Calculated properties

| compound | symmetry | functional | shear modulus G [GPa] | elastic modulus (E) [GPa] | experiment |
|---|---|---|---|---|---|
| Hf11Ga10 | I4/mmm | r²SCAN | 81 | 202 | - |
| Co3Ge2Si | P1 | r²SCAN | 99 | 254 | - |
| AgTaS2 | P63mc | r²SCAN+rVV10 | 42 | 113 | - |
| TiW8 | I4/mmm | r²SCAN | 145 | 373 | - |
| double perovskite NaBa2ReO6 | - | r²SCAN | 54 | 135 | - |
| V3Ga2N | P4132 | r²SCAN | 122 | 309 | - |
| CaAgVO4 | Pnma | r²SCAN | 35 | 93 | - |
| Cd5OS4 | I-4 | r²SCAN | 17 | 47 | - |
| V8N | P42/mnm | r²SCAN | 67 | 183 | - |
| Zr3AlN | Cmcm | r²SCAN | 98 | 240 | - |
| alpha-PbO2-type magnesium difluoride | - | r²SCAN | 53 | 136 | MgF2 (P42/mnm): shear modulus = 53.9 GPa, Young's modulus = 140 GPa (single crystal) |
| La3RhPd | P21/c | r²SCAN | 13 | 35 | - |
| Cs3NaS2 | P21/m | r²SCAN+rVV10 | 11 | 28 | - |
| CaLaCrTiO6 | P21 | r²SCAN+U | 103 | 262 | - |
| MgB2O4 | C2/c | r²SCAN+rVV10 | 108 | 269 | - |
| Li2NiO3 | C2/m | r²SCAN | 91 | 223 | - |